Calculated properties

| compound | space group | functional | quadrupole coupling size (Mo) [MHz] | highest NQR line (Mo) [MHz] |
|---|---|---|---|---|
| monoclinic Ti2MoS4 | C2/m | DFT-r2SCAN | 3.92 | 1.10 |